DFT results

the third intermediate in the aqueous cleavage of the Si-Si bond of SiF3-Si(SiH3)(GeH3)2 (a cluster model of SiGe) by HF2⁻ (3 further explicit waters, etchant at 1 mol/L, associative path; at this point: with the bond broken and a new group on the center) was studied in ωB97M-V/SMD//B3LYP-D4, where its intrinsic atomic orbital charge on the central Si equals 2.10 e and its intrinsic atomic orbital charge on the leaving Si equals -0.37 e.
perovskite SrZrO$_{3}$ with 2 substitutional Ga_Zr and 1 V_O in 8 formula units (lowest-energy configuration found, zero stress, Amm2, pseudocubic axes a ≤ b ≤ c) was studied in GGA-PBEsol (remark: not checked against measurements; the cell is polar, so this may be a frozen ferroelectric's response; its symmetry isn't settled; includes local shifts around the defects), where its ionic polarization from formal charges equals 1.2 μC/cm².
Ge on Si's site next to P on Si's site in beta-Si3N4 (P63/m) (charge 0, spin 1/2, about C1 symmetry, nucleus: N with 2 Si at 1.70 to 1.71 Å and 1 Ge at 1.86 Å, 1.86 Å from the atom with the most spin) was studied in PBEsol on HSE06 geometries (remark: this charge is never the stable one), where its isotropic ¹⁴N hyperfine coupling a equals 15.2 MHz, its axial ¹⁴N hyperfine coupling b (A∥ = a + 2b) equals 1.37 MHz, its quadrupole coupling eQVzz/h of ¹⁴N equals -2.34 MHz and its net spin on the atom (in its Voronoi cell) equals 0.032 electrons.
Within HSE, cobalt substituting for gallium (CoGa) in Ga1 In1 O4 Zn1 (No. 10) (Ga and Zn ordered in rows, charge -1, spin 3/2, about Cs symmetry, nucleus: Co with 5 O at 2.00 to 2.26 Å, part of the defect and with the most spin) (remark: transition-metal guests' couplings missed their lab check; the orbital term is left out, and may be large) is found to have a principal ⁵⁹Co hyperfine value (smallest in size) of -144 MHz, a principal ⁵⁹Co hyperfine value (middle in size) of -146 MHz, a principal ⁵⁹Co hyperfine value (largest in size) of -182 MHz and a core-polarization part of the isotropic ⁵⁹Co hyperfine coupling of -232 MHz.
Within HSE, the oxygen-vacancy–hydrogen complex near the interface of Al$_{2}$O$_{3}$-capped cation-terminated In$_{0.5}$Ga$_{0.5}$As(001) (d = 0.1 Å into In$_{0.5}$Ga$_{0.5}$As, measured from interface 1 (Al$_{2}$O$_{3}$ on the upper, cation-terminated (001) face of In$_{0.5}$Ga$_{0.5}$As)) (remark: one site in one model; the passivant doesn't stay bonded at the defect; not checked against measurements) is found to have a binding energy (positive if bound) relative to interstitial H 4.4 Å into the amorphous Al2O3 (Fermi level at the VBM of In0.5Ga0.5As) of -1.01 eV, a binding energy (positive if bound) relative to interstitial H 4.4 Å into the amorphous Al2O3 (Fermi level at mid-gap of In0.5Ga0.5As) of -1.01 eV and a binding energy (positive if bound) relative to interstitial H 4.4 Å into the amorphous Al2O3 (Fermi level at the CBM of In0.5Ga0.5As) of -1.01 eV.
Within HSE06 on r2SCAN+rVV10 geometries, In-doped m-HfO$_{2}$ (P21/c), 6.25 cat% In, with 1.56% compensating O vacancies (epitaxially strained to the (001) plane of the polar phase at 0% biaxial strain, in its own lowest-energy orientation, single Hf$_{30}$In$_{2}$O$_{63}$ SQS) (remark: not checked against measurements) is found to have a highest filled level relative to the polar Pca21 film's (aligned at the anions) of -0.05 eV and a lowest empty level relative to the polar Pca21 film's (aligned at the anions) of -0.17 eV.
A germanium–lithium defect pair (GeGa–LiGa) in hexagonal GaN (charge state +1, total spin 1, approximate point group C1) was studied in HSE, where its net spin on all the Ga atoms equals -0.04 electrons, its net spin on all the Ge atoms equals 0.00 electrons, its net spin on all the Li atoms equals 0.07 electrons and its net spin on all the N atoms equals 1.97 electrons.
Within LAK with a full core hole on r2SCAN geometries, the mean spectrum of 8 random O atoms in amorphous In-Ga mixed oxide with a molar In-to-Ga ratio of 2:1 (pristine structure from quench run 6, 1 eV line broadening, absolute energy scale set by the measured peak of ZnO) (remark: such values missed their lab check; a learned potential made the glass) is found to have an onset of the O K-edge absorption (where the cross-section reaches 0.25 Mb) of 531.62 eV, a centroid of the O K-edge absorption (over 528 to 548 eV) of 538.35 eV, a peak energy of the O K-edge absorption (1st of 2 peaks) of 533.4 eV and a peak energy of the O K-edge absorption (2nd of 2 peaks) of 538.4 eV.
A pair of H atoms occupying interstitial sites in Mo (No. 229) (108-site supercell, H–H distance 1.87 Å, 2 shared host neighbors, each H coordinated by 4 Mo) was studied in r²SCAN, where its change in the relaxation volume on pairing equals 0.0 Å³, its largest displacement of a host atom equals 0.11 Å, its Bader charge of H equals -0.50 e and its shortest H-Mo distance equals 1.81 Å.
Within r²SCAN, a silicon–vacancy defect pair (SiY–VO) in bixbyite Y$_{2}$O$_{3}$ (charge +1, C1 symmetry, atom: the defect's Si, with 3 O as neighbours) is found to have a single-atom (Einstein) wavenumber (stiffest axis, with all other atoms held) of 475 cm-1, a single-atom (Einstein) wavenumber (middle axis, with all other atoms held) of 453 cm-1 and a single-atom (Einstein) wavenumber (softest axis, with all other atoms held) of 402 cm-1.
An oxygen–vacancy defect pair (OP–VIn) in cubic InP (No. 216) (charge -1, spin 1/2, about Cs symmetry, nucleus: P with 4 In at 2.56 to 2.58 Å, 4.06 Å from the atom with the most spin, mean of 2 alike) was studied in DD-PBE0 on HSE06 geometries (remark: the isotropic part lacks core polarization), where its isotropic ³¹P hyperfine coupling a equals 27.4 MHz and its axial ³¹P hyperfine coupling b (A∥ = a + 2b) equals 16.6 MHz.
The reaction Br(g) → Br(surface) on initially bare GaAs(110), after adsorbing 5.9 Br per nm² (1.35 nm² cell) was studied in RPBE//r2SCAN+rVV10 (remark: r2SCAN+rVV10 missed its lab check on metals; a rebuilt layer, which a real surface needn't reach), where its mean reaction energy (from zero up to this coverage) equals -2.32 eV.
Within r²SCAN, S trapped at a vacancy of Mo in Mo2C (Pbcn) (S next to 4 Mo and 2 C, host C displaced off the lattice sites, including the vacancy's formation, S taken from H2S with release of H2, removed Mo referred to the pure element) (remark: not checked against measurements) is found to have a solution energy (without zero-point energy) of 2.85 eV and a solution energy (with zero-point energy) of 2.76 eV.
the gas-phase proton-transfer reaction Ga(CH$_{3}$O)$_{2}$F + CH$_{3}$OH → Ga(CH$_{3}$O)$_{3}$ + HF was studied in collision-limit rate theory on ωB97M-V//ωB97X-D3(BJ) (remark: this method missed its lab check on rates; no saddle was found, and the real rate may be far lower), where its log10 of an upper bound on the rate constant in cm³ molecule⁻¹ s⁻¹ (100 °C, high-pressure limit) equals -14.3, its log10 of an upper bound on the rate constant in cm³ molecule⁻¹ s⁻¹ (200 °C, high-pressure limit) equals -13.4, its log10 of an upper bound on the rate constant in cm³ molecule⁻¹ s⁻¹ (300 °C, high-pressure limit) equals -12.8 and its log10 of an upper bound on the rate constant in cm³ molecule⁻¹ s⁻¹ (400 °C, high-pressure limit) equals -12.4.
the cleavage of the Si–Ge bond by aqueous OH⁻ in the Si(OH)F$_{2}$-GeH$_{3}$ cluster model of SiGe (3 additional explicit H₂O, etchant at 1 mol L⁻¹, associative reaction path) was studied in ωB97M-V/C-PCM//B3LYP-D4 (remark: this method missed its lab check), where its Gibbs energy of the reactant complex relative to the separated reactants (25 °C) equals -39.5 kJ/mol, its Gibbs energy of the first transition state relative to the separated reactants (Si-O forms and 2 H transfers, 25 °C) equals 8.2 kJ/mol, its Gibbs energy of the first intermediate relative to the separated reactants (adduct, 25 °C) equals -62.2 kJ/mol, its Gibbs energy of the second transition state relative to the separated reactants (Si-Ge breaks, 25 °C) equals -33.5 kJ/mol, its Gibbs energy of the second intermediate relative to the separated reactants (with the bond broken and a new group on the center, 25 °C) equals -64.5 kJ/mol and its Gibbs energy of the third transition state relative to the separated reactants (H transfer, 25 °C) equals -56.8 kJ/mol.
Within r2SCAN+rVV10, the etch step *PH + HCl(g) → Cl (on 1 Ga) + *PH-H (HCl splitting its H-Cl bond; once the site has reacted with 1 HCl) on bare GaP(110) (1.25 nm² cell) is found to have a length of the new P-H bond in the product of 1.41 Å.
SiH3SiH2 adsorbed on Ru(10-15) precovered with 2.4 Me-amd per nm² (1.69 nm² cell, Me-amd: N,N'-dimethylacetamidinate) was studied in RPBE//rev-vdW-DF2 (remark: the same calculation in rev-vdW-DF2 missed its lab check on clean surfaces; an adsorbate has partly split; an adsorbed state may be short-lived), where its formation energy (against SiH4(g) and H2(g)) equals -1.32 eV.
Within r2SCAN+rVV10, hydroxylated α-Al2O3(1-102), with 4.1 terminal OH and 4.1 bridging OH per nm², after adsorbing 4.9 HF per nm² (lateral cell area of 1.22 nm²) (remark: from a provisional projection; the starting surface has a lower form) is found to have a mean F-Al ICOHP (added F bonded to 1 Al) of -6.64 eV and a mean F-Al bond order ICOBI (added F bonded to 1 Al) of 0.48.
The reaction O-H* + AlMe2(OiPr) → O-AlMe(OiPr)* + CH4 (first ligand exchange) on monoclinic ZrO$_{2}$(-111) bearing 4.5 bridging OH per nm² (hydroxylated) (periodic cell with a 1.33 nm² cross section) was studied in r2SCAN+rVV10 (remark: not checked against measurements; includes a rearrangement of the surface), where its adsorption energy before reaction (negative if bound) equals -3.21 eV.
A surface O atom (bonded to Si, and to Sn of the adsorbate; 0.3 Å below the adsorbate-free surface's top heavy atom) beside the adsorbed product of the step O-SnCl* + Sb(SiMe3)3 → O-Sn(Sb(SiMe3)2)* + SiMe3Cl (earlier: SnCl2 binds at O-H and loses Cl as HCl) on α-cristobalite SiO$_{2}$ (101) with silanol number α$_{OH}$ = 4.9 nm⁻² (single silanols) (surface coverage 0.61 nm⁻²) was studied in r2SCAN ΔSCF on r2SCAN+rVV10 geometries (remark: its lab check passed, but had no case like this; the product may have lower forms), where its initial-state part of the O 1s shift (relative to the substrate's own line) equals -1.11 eV.
Within ωB97M-V/SMD//B3LYP-D4 with no outer waters, the aqueous [AsO$_{3}$(C$_{2}$H$_{3}$O$_{2}$)]²⁻ ion (tetrahedral, singlet, ligand bound by 1 carboxyl O; ligand, in any protonation state: acetate) is found to have a Wiberg bond order from As to the ligand's carboxyl O of 0.46 and a Wiberg bond order from As to oxo of 1.05.
Within PBE0-D3(BJ) on r2SCAN+rVV10 geometries, the reaction Si-Si + HCl → Si-Cl + H-Si of one molecule with one Si-Si bond in amorphous SiO_x (x = 1.75) in a supercell of composition Si$_{40}$O$_{70}$ (attack on Si bonded to 3 O and 1 Si at one representative 2.29 Å bond, displacing Si bonded to 3 O and 1 Si at 108°, 109° and 111° to the breaking bond) (remark: not checked against measurements; the glass is a bond-switching model) is found to have an energy of the molecule beside the bond before it reacts (relative to the free gas and the empty glass) of -0.41 eV.
Within harmonic transition-state theory on r2SCAN+rVV10//rev-vdW-DF2, the bond-breaking step HCOOH* → HCO* + OH* on Ir(111) with a pre-adsorbed (EtCp) layer of 1.9 nm⁻² (simulation cell of 1.61 nm² in the surface plane) (remark: the same calculation in rev-vdW-DF2 missed its lab check on clean surfaces' barriers; any barrier to entering the layer is left out) is found to have a log10 of the reaction probability per collision from the gas (300 °C, if the layer doesn't block it) of -0.3.
Within GGA-PBEsol, the 8-formula-unit BaTiO$_{3}$ perovskite supercell with 1 Nb substituted for Ti and 1 N for O (most favorable arrangement found, cell and ions relaxed, space group Cm (No. 8), referred to pseudo-cubic axes a ≤ b ≤ c) (remark: the same calculation in PBEsol on the r2SCAN+rVV10 structure missed its lab check) is found to have an optical permittivity along a of 6.08, an optical permittivity along b of 6.08 and an optical permittivity along c of 6.02.